First-principles data

We ran DD-RSH-CAM on Ru on Al's site in Ga3AlP4 (space group P-43m) (an ordered alloy) and found that its distance between Ru and its nearest neighbor P in the +1 charge state is 2.26 angstrom, its displacement of Ru from the lattice site in charge state +1 is 0.01 angstrom, its distance between Ru and its nearest neighbor P in the 0 charge state is 2.27 angstrom, its displacement of Ru from the lattice site in charge state 0 is 0.12 angstrom, its distance between Ru and its nearest neighbor P in the -1 charge state is 2.30 angstrom and its displacement of Ru from the lattice site in charge state -1 is 0.00 angstrom.